DFT results

FrNa2Li2CuP2 (C2/m) / BEEF-vdW / hole mass (harmonic mean over directions) 0.678 m_e
TaNb2Mo5 (I4/mmm), neutral molybdenum on the niobium site, 32 atoms/cell / hybrid DFT (HSE06) / density of states within about 0.4 eV of the Fermi level 0.449 states/eV per atom